Computed values

Calculations on the reaction O(surface) + 2 HBr(g) → 2 Br(surface) + H2O(g) on InGaZnO4 (amorphous, initially bare) after 2-for-1 substitution of Br for O at 0.9 O sites per square nanometer (1.16 nm² cell) with RPBE//r2SCAN+rVV10 (remark: not checked against measurements; one patch of a glass that a learned potential made) yield a mean energy of reaction for building up this coverage from zero of -2.58 eV.

With TASK, we obtain for ZrGa2-type Al2Ti (with the a axis shorter than b) (remark: not checked against measurements) a ρ₀λ product along a (constant mean free path approximation) of 14.8 ×10⁻¹⁶ Ω m², a resistivity–mean free path product for transport along b, constant-λ approximation of 20.0 ×10⁻¹⁶ Ω m², a c-axis ρ₀λ figure of merit in the constant-mean-free-path approximation of 23.8 ×10⁻¹⁶ Ω m² and a ρλ averaged over directions at constant λ of 18.8 ×10⁻¹⁶ Ω m².

With ωB97M-V//PBE0-D3(BJ), we obtain for gaseous WOBr3 a ground-state spin degeneracy, 2S+1 of 2.

Calculations on the reaction Ni(dmap)* → Ni(CH3N(CH3)CH2C(CH3)O)* + H* on Ni(111) (dmap: 1-dimethylamino-2-propoxide) with rev-vdW-DF2 yield a carbon-hydrogen distance in the activated complex (bond being broken) of 1.62 Å, a magnitude of the imaginary vibrational wavenumber at the saddle point, slab kept rigid of 682 cm-1, a net atomic Bader charges summed over the adsorbate in the transition state of 0.10 e and a zero-point energy correction to the forward activation energy of -0.21 eV.

With r2SCAN, we obtain for an O atom (bonded to 1 In, 1 Ga and 1 Zn; 2.85 Å from the defect) at an O vacancy holding two H (charge 0; as two H on metals; the missing O was bonded to 2 Ga and 1 Zn; nearest metals Ga at 1.7 Å, Zn at 2.0 Å, Ga at 2.0 Å, Ga at 3.1 Å and In at 3.4 Å) in amorphous mixed oxide of indium, gallium and zinc in the atomic proportions 1:3:2 (remark: not checked against measurements; a learned potential made the glass; with the core hole its sign may differ) an O 1s BE shift (initial state only) vs. mean O BE of the defect-free film of -0.05 eV and an O 1s binding energy shift in the initial-state approximation, relative to the same atom without the defect of 0.01 eV.

With r2SCAN, we obtain for interstitial B in Pt in Fm-3m (most stable site, B next to 6 Pt) (remark: run without spin, though r2SCAN would give the crystal moments; rough, from a coarse k-mesh) a defect relaxation volume of 10.0 Å3.

With a mean-field microkinetic model on rev-vdW-DF2 (worse than guessing on published processes), we obtain for thermal ALD of ruthenium films on Ru(0001) from RuCl4, with Al(CH3)3 as the second reactant (doses: 10 Pa for 2 s then 100 Pa for 10 s, with 5 s purges) (remark: this model missed its lab check; no growth of Ru, with solid C favoured; that may be false, as this functional puts deposition too far uphill; the outcome rests on a by-product's vapour pressure, which is very unsure) a net areal density of Ru atoms added per cycle at 400 °C of 0.00 atoms/nm².

Calculations on a Cl atom (bonded to As, and to Cu of the surface) of intact adsorbed AsCl3 on clean Cu(111) (coverage 1.14 per nm²) with PBEsol ΔSCF on r2SCAN+rVV10 geometries (remark: its lab check passed, but had no case like this; at best metastable, as a reacted form is lower) yield a Cl 2p3/2 core-level binding energy (CLBE, Fermi-level reference, aligned to one measured peak) of 198.39 eV.

With r2SCAN+rVV10, we obtain for polar orthorhombic HfO2 (space group Pca2₁) ((101) film at +1% biaxial strain, lowest unconstrained path found for polarization reversal in 32 formula units) (remark: not checked against measurements) an activation barrier for ferroelectric switching of 66.0 meV per formula unit.

With HSE06, we obtain for interstitial N inside the layer in free-standing monolayer 2H-MoS2 (remark: the same atoms are lower as another defect; such sites, shapes and spins missed their lab check) a M_tot (spin only, q = +1) of 0.0 μ_B, a nearest-neighbour N–Mo distance in charge state +1 of 1.98 Å, a Bader net charge on nitrogen in charge state +1 of -0.91 e, a M_tot (spin only, q = 0) of 1 μ_B, a nearest-neighbour N–S distance in charge state 0 of 1.58 Å and a Bader net charge on nitrogen in charge state 0 of -1.42 e.

Calculations on As-doped 2H-WS2 (P63/mmc) with 1% of S sites substituted (3.7×10²⁰ cm⁻³) (bulk layered crystal, periodic array of neutral dopants, at the undoped r2SCAN+rVV10 lattice, no spin-orbit coupling) with LAK on r2SCAN+rVV10 geometries (remark: the same calculation in HSE06 missed its lab check) yield a theoretical ΔEg on doping (host-like band edges) of -0.032 eV.

With r2SCAN ΔSCF on r2SCAN+rVV10 geometries, we obtain for a Si atom (in C3H7Cl2Si; bonded to C and 2 Cl, and to O of the surface) of reacted Si(nPr)Cl3 (split into C3H7Cl2Si (on O) and Cl (on Mo)) on Mo(110), with half a layer of O in threefold hollows (2×1) (coverage 0.89 per nm²) (remark: not checked against measurements; other products may be lower) a core-level Si 2p3/2 binding-energy shift (relative to Si bonded to C and 3 Cl in gaseous Si(nPr)Cl3, after adding the adsorbate-free surface's work function) of -1.20 eV, an initial-state part of the Si 2p3/2 shift (relative to Si bonded to C and 3 Cl in gaseous Si(nPr)Cl3, after adding the adsorbate-free surface's work function) of 0.50 eV and a final-state (screening) part of the Si 2p3/2 shift (relative to Si bonded to C and 3 Cl in gaseous Si(nPr)Cl3, after adding the adsorbate-free surface's work function) of -1.70 eV.

Calculations on Mg and Ti co-doped wurtzite AlN (8.33% and 8.33% of cation sites, respectively) ((0001) film at 0% biaxial strain, one quasi-random Al40Mg4Ti4N48 cell) with r2SCAN+rVV10 yield a mean Z* of Al normal to the c axis of 2.58 e, a mean Z*33 of Al (3 ∥ c) of 2.74 e, a mean Z* of Mg normal to the c axis of 1.82 e, a mean Z*33 of Mg (3 ∥ c) of 2.12 e, a mean Z* of Ti normal to the c axis of 3.40 e and a mean Z*33 of Ti (3 ∥ c) of 3.86 e.

With HSE06 (partly with r2SCAN force constants) + Boltzmann transport (3- and 4-phonon and isotope scattering), we obtain for zinc-blende InP in F-43m (300 K, relaxation-time approximation) a phonon frequency at 10% thermal conductivity accumulation of 0.51 THz, a phonon frequency at 50% thermal conductivity accumulation of 1.5 THz and a phonon frequency at 90% thermal conductivity accumulation of 2.9 THz.

Calculations on the reaction BH* → B* + H* (decomposition of an adsorbed fragment; the group's H moves to a surface Si atom that is two bonds from its site) bridging the two atoms of one dimer (Si and Si) on otherwise clean Si0.5Ge0.5(001)-2×1, strained to the lattice of Si (−2.0%) (2.36 nm² cell) with r2SCAN+rVV10 (remark: this method missed its lab check on barriers; one random arrangement of the alloy) yield an energy barrier of 1.64 eV and a reverse activation energy of 1.04 eV.

With PBE0-D3(BJ)//ωB97X-D3(BJ), we obtain for the reactant complex of the gas-phase reaction HfCp2Cl2 + Si(OH)(CH3)(OSiH3)2 → Hf(OSi(CH3)(OSiH3)2)Cp2Cl + HCl (singlet; second reactant: a molecular model of a silanol beside a methyl; surface modeled: a low-k organosilicate) (remark: not checked against measurements) an enthalpy relative to the separated reactants at 298 K of -44.2 kJ mol⁻¹.

With detailed balance with unit sticking on RPBE//rev-vdW-DF2, we obtain for adsorbed AlClI2 on Al/Ni-terminated NiAl(110) (remark: the same calculation in rev-vdW-DF2 missed its lab check on binding energies; a pose with a barely broken bond is lower; some starts fell apart, so it may be short-lived) a log10 of the rate constant for desorption in s⁻¹ at 200 °C of 9.4, a log10 of the rate constant for desorption in s⁻¹ at 300 °C of 10.7 and a log10 of the rate constant for desorption in s⁻¹ at 400 °C of 11.6.

With r2SCAN+rVV10, we obtain for 1T-SnS2 monolayer, free-standing, with one top-side S point vacancy and one Rh atom (where it lands from above, in a periodic sheet of 47 atoms) a top filled electronic level, measured from the vacuum level on the side where the atom sits of -6.35 eV and a LUMO level, with the atom-side vacuum level as zero of -5.71 eV.

Calculations on 3C-SiC:In (F-43m, [In] = 1.8×10²¹ cm⁻³, 3.7% of Si sites) (periodic array of neutral dopants, at the undoped r2SCAN lattice, no spin-orbit coupling) with r2SCAN (remark: not checked against measurements; its carriers are neither clearly free nor bound; the valence band edge is ill-defined) yield a theoretical average energy above Ev of the dopant-induced gap band in the majority-spin channel of 0.08 eV, a theoretical lower edge of the majority-spin in-gap impurity band relative to the VBM of -0.10 eV, a theoretical top of the majority-spin in-gap impurity band relative to the VBM of 0.26 eV, an occupancy of the majority-spin in-gap impurity band of 95 %, an In-projected weight of the in-gap impurity band (majority spin) of 12 % and a contribution of the atoms neighboring In to the majority-spin in-gap impurity band of 32 %.

Calculations on a Cu dopant on an Al site in α-alumina in R-3c (charge 0, spin 1, about C3 symmetry, nucleus: Cu with 6 O at 1.93 to 2.00 Å, part of the defect and with the most spin) with HSE06 (remark: transition-metal guests' couplings missed their lab check; the orbital term is left out, and may be large) yield an anisotropic part (A∥ − A_iso)/2 of the ⁶³Cu hyperfine interaction of -4.96 MHz.

Calculations on the gas-phase dissociation MoPhCl5⁺ (rearranged) → MoPhCl4⁺ (rearranged) + Cl with ωB97M-V//ωB97X-D3(BJ) (remark: not checked against measurements) yield a ΔE_diss(0 K) of 2.28 eV.

With r2SCAN+rVV10, we obtain for Pca2_1 Hf0.5Zr0.5O2:(Y,Ga) with 3.12% Y and 3.12% Ga on the cation sublattice and 1.56% charge-compensating V_O on the O sublattice (stress-free, one quasi-random Hf15Zr15YGaO63 cell) (remark: not checked against measurements) a unit-cell dimension a of 5.244 Å, a unit-cell parameter b of 5.046 Å and a c of 5.076 Å.

With transition-state theory on optB88-vdW//r2SCAN+rVV10, we obtain for the reaction AlEt3 → AlEt2* + Et* (AlEt3 = triethylaluminium) at a full inhibitor layer of (dimethylamino)trimethylsilane (bound by SiMe3(NMe2) → SiC5H14N* + ½ H2; 2.0 per nm²), less one molecule per cell, on bare W(110) (1.48 nm² cell, gas at 10 Pa) (remark: not checked against measurements; the product can fall back, so it assumes a further step that takes 1 s; with estimated vibrations) a log10 of the net turnover frequency in s⁻¹ at 150 °C, neglecting competing reactions of -0.3, a log10 of the net turnover frequency in s⁻¹ at 250 °C, neglecting competing reactions of -0.1 and a log10 of the net turnover frequency in s⁻¹ at 350 °C, neglecting competing reactions of 0.0.

With transition-state theory on rev-vdW-DF2 with r2SCAN+rVV10's prefactor, we obtain for Sb/TiN(100) (single adatom, bare surface) (remark: the same calculation in r2SCAN+rVV10 missed its lab check on barriers; the program warned about an electronic state) a hopping rate per path in the easiest direction at 25 °C of 0.0030 s⁻¹, a hopping rate per path in the easiest direction at 100 °C of 3.0 s⁻¹, a hopping rate per path in the easiest direction at 250 °C of 8000 s⁻¹ and a hopping rate per path in the easiest direction at 400 °C of 630000 s⁻¹.